With r2SCAN, we obtain for rhombohedral potassium gallium disulfide (KGaS2) in R-3m, rhombohedral a high-frequency relative permittivity of 5.41, a lowest zone-center optical phonon frequency of 98 1/cm, a top of the phonon spectrum at Γ with the LO–TO correction applied of 339 1/cm, a lowest polar phonon frequency of 98 1/cm and a Δn(0) of 1.65.
With r2SCAN, we obtain for KNbN2 in I-42d a formation energy from the elements of -1.00 eV atom⁻¹.